aq. reaction producing H₂O + GeH(GeH₃)(SiH₃)(OGeH₃) from H₂O₂ + GeH(GeH₃)₂(SiH₃), 1 M undissociated species in pure water, implicit solvent only | r²SCAN-D4/SMD//B3LYP-D4 (remark: checked against only a few measurements) | Δ_rG(25 °C) -326.0 kJ/mol
formation of Si(OH)₃(OP(O)(OH)₂) and Al(OH)₃(H₂O) from Si(OH)₃(OAl(OH)₂(H₂O)) and H₃PO₄ in water, 1 M undissociated species in pure water, implicit solvent only | ωB97M-V/SMD//B3LYP-D4 (remark: checked against only a few measurements) | Δ_rG(25 °C) 23.4 kJ/mol | electronic reaction energy 30.6 kJ/mol
aqueous reaction H3PO4 + H8O12Si4 (SMILES O[Si]1(O)O[Si](O)(O)O[Si](O)(O)O[Si](O)(O)O1) → Si(OH)2(OP(O)(OH)2)(OSi(OH)2(OSi(OH)2(OSi(OH)3))), 1 M undissociated species in pure water, implicit solvent only | r²SCAN-D4/SMD//B3LYP-D4 (remark: checked against only a few measurements) | Δ_rG(25 °C) -7.8 kJ/mol
the aqueous reaction HCl + In(OH)2(NHInF(OH)(H2O))(H2O) → In(OH)2(NH2)(H2O) + InFCl(OH)(H2O), undissociated molecules at 1 mol/L in pure water, no explicit solvent | LC-ωPBE-D3(BJ)/SMD//B3LYP-D4 (remark: checked against only a few measurements) | Δ_rG(25 °C) -73.4 kJ/mol